DFT results

With rVV10, we obtain for WNbS₂Se₂ [P3m1, No. 156] a bulk modulus B_0 of 53 GPa.
With r²SCAN+rVV10, we obtain for Cd₃Mn₂SeTe₄ [I4̄m2, No. 119] (remark: not the ground state) a net spin moment of 1.00 μB per atom.
With r²SCAN, we obtain for Ca₂AuAg [Fm3̄m, No. 225] a D_calc of 6.647 g/cc, a mean NN distance of 3.149 angstrom, a lattice parameter along the a axis of 7.273 angstrom and an avg. NN distance at the Ca site (8 neighbors) of 3.149 angstrom.
Calculations on Na₂CdOTe [P4/mmm, No. 123] with SevenNet-0 (machine-learned potential) yield a Hill shear modulus of 21.13 GPa, a Hill-averaged Young's modulus of 55.42 GPa, a C11 of 83.47 GPa, a C12 of 26.28 GPa, a C13 of 36.50 GPa and a C33 of 75.84 GPa.
With MACE-MPA-0 (machine-learned potential), we obtain for TiMn3Au8 [Immm] a volume per atom of 17.2 Å³ per atom.
Calculations on Ga₄BAs₅ [R3m, No. 160] with HSE yield a calculated minimum direct band gap of 0.636 eV and a hole eff. mass (directional harmonic avg.) of 0.144 m0.
Calculations on LaLuTa₂O₈ [C2, No. 5] with LMBJ yield a hole eff. mass (directional harmonic avg.) of 2.422 m0.
Calculations on HfAg₂ [P4/nmm, No. 129] with OFR2 yield a volume per atom of 18.4 Å³ per atom.
Calculations on KInTe₂ [I4̄m2, No. 119] with evGW0@r²SCAN yield a calculated minimum direct band gap of 2.083 eV.
Calculations on RuWO₅ [Amm2, No. 38] with r²SCAN yield a heat of formation of -1.69 eV atom⁻¹.
With HSE, we obtain for Mo₂Si [I4/mcm, No. 140] a N(E) within ~0.4 eV of E_F of 0.570 states/eV per atom.
Calculations on Mg2Pd3Zn [P4/mmm] with HSE (remark: without LO-TO splitting) yield an ω_max(Γ) of 293 1/cm.